1. Bi2CoMnO6 (R3): r²SCAN+U, an upper bound barrier to reversing the polarisation 37.4 meV per atom